DFT results

Formula, Space group, System, Theory, Remark, Result
In2AlAsSb2, I-4m2, -, DFT-r2SCAN, -, cell length a 4.440 angstrom; cell length c 18.83 angstrom
Y3Sc2InN6, C2/m, -, DFT-r2SCAN, -, cell length a 10.57 angstrom; length of lattice vector b 4.761 angstrom; cell length c 6.683 angstrom; crystal density 5.780 g/cm3; average nearest-neighbor distance ⟨dNN⟩ 2.296 angstrom; β (conventional cell) 108.4 degrees
Mn2Fe2Ni3, I4mm, -, DFT-PBEsol, doubtful, cell length a 2.436 angstrom; cell length c 24.57 angstrom
LiScIrSb, F-43m, "Na_Li, 12.5% Na-doped", DFT-HSE06, -, cell length a 6.414 angstrom; average distance from the impurity site to the 8 nearest atoms 2.812 angstrom; lattice volume change on a per-atom basis 1.047 %
Al2B3N5, Imm2, "Ga_B (site 2 of 2), 6.67% Ga-doped", DFT-HSE06, -, cell length a 2.775 angstrom; length of lattice vector b 13.86 angstrom; cell length c 4.005 angstrom; average distance from the impurity site to the 4 nearest atoms 1.881 angstrom; lattice volume change on a per-atom basis 2.794 %
NbRuCoAg, Pmmm, "Au_Co, 1-in-8 replacement", DFT-r2SCAN, -, cell length a 3.639 angstrom; length of lattice vector b 3.884 angstrom; cell length c 4.181 angstrom; average distance from the impurity site to the 12 nearest atoms 2.824 angstrom; lattice volume change on a per-atom basis 1.391 %
LaCuO3, Ama2, "Hf substituting for La, 1 in 6", DFT-PBEsol, -, cell length a 5.361 angstrom; length of lattice vector b 12.54 angstrom; cell length c 3.895 angstrom; average distance from the impurity site to the 8 nearest atoms 2.241 angstrom; lattice volume change on a per-atom basis -3.954 %
NbMnAu2, P4/mmm, -, DFT-PBEsol, -, cell length a 2.838 angstrom; cell length c 7.996 angstrom